Computed values

[r2SCAN] a-InGaZnO₄ at a low density of 5.53 g/cm³, O atom (bonded to 2 In and 1 Ga at 1.87 to 2.10 Å), defect-free, quenched sample 2 (remark: such values missed their lab check; a learned potential made the glass): electric quadrupole coupling constant C_Q of the O-17 nucleus = 3.44 MHz, EFG asymmetry parameter η = 0.37